Computed values

ilmenite-type MnTiO₃, -4.5% biaxial strain in the (0001) plane, other dimensions held by PBE+U => total magnetic moment per atom 0.00 μB per atom